Computed values

compound; symmetry; system; theory; conduction band minimum below the vacuum level [eV]
Co2P2O7; C2/m; (110) slab, slab thickness = 15.0 Å; r²SCAN+rVV10; 4.82